First-principles data

Calculations on LiCu3O2 in P2 with MACE-MPA-0+D3(BJ) (machine-learned potential) yield an isotropic shear modulus μ (Hill approximation) of 11.82 GPa, a Young's modulus (Voigt–Reuss–Hill average) of 34.04 GPa, a Poisson's ratio (Hill) of 0.440, an isotropic aggregate VP of 4.656 km s⁻¹, a polycrystalline shear wave velocity of 1.526 km s⁻¹ and a Debye characteristic temperature from elastic data of 222.7 K.
Calculations on Zr2CuHg in P4/mmm with PET-OMat-S (machine-learned potential) yield an isotropic shear modulus μ (Hill approximation) of 24.84 GPa, a Young's modulus (Voigt–Reuss–Hill average) of 69.10 GPa, a single-crystal elastic constant C11 of 113.3 GPa, a single-crystal elastic constant C12 of 97.67 GPa, a single-crystal elastic constant C13 of 99.77 GPa and a single-crystal elastic constant C33 of 135.2 GPa.
With DFT-PBEsol, we obtain for Cd2Sn2S3Se in R3m an isotropic shear modulus μ (Hill approximation) of 28.47 GPa, a Young's modulus (Voigt–Reuss–Hill average) of 75.15 GPa, a single-crystal elastic constant C11 of 106.5 GPa, a single-crystal elastic constant C12 of 50.62 GPa, a single-crystal elastic constant C13 of 53.93 GPa and a single-crystal elastic constant C33 of 95.49 GPa.
Calculations on B4CO4 in I-4 with SevenNet-l3i5+D3(BJ) (machine-learned potential) yield an isotropic shear modulus μ (Hill approximation) of 201.6 GPa, a Young's modulus (Voigt–Reuss–Hill average) of 477.1 GPa, a single-crystal elastic constant C11 of 458.3 GPa, a single-crystal elastic constant C12 of 150.5 GPa, a single-crystal elastic constant C13 of 150.3 GPa and a single-crystal elastic constant C33 of 439.8 GPa.